Simulation summary

## Si3≡C• dangling bond near the SiO2/4H-SiC polar-face interfaces, model 3, distance from interface 2 0.9 Å, within 4H-SiC, (000-1) C-face in contact with SiO2
HSE06 results
remark: one site in one model; one charge is only metastable; this method failed its lab check
thermodynamic charge-state transition energy (+1/0) measured from the valence band top of 4H-SiC: -0.23 eV
energy of the 4H-SiC CBM above the +1/0 transition level: 3.37 eV
thermodynamic transition level ε(+1/0) relative to the valence band maximum of amorphous SiO2: 2.42 eV
thermodynamic transition level (+1/0), energy below the conduction band minimum of amorphous SiO2: 5.06 eV